monoclinic Ir-Co-Ni compound Ir2Co5Ni (space group C2/m), -1.6% uniaxial strain along [100] by MACE-MPA-0 (machine-learned potential) => average volume per atom 12.0 Å^3/atom
orthorhombic titanium vanadium niobium oxide TiV2NbO8 (space group Pmmm), +1.6% uniaxial strain along [100] by PBE => average volume per atom 10.8 Å^3/atom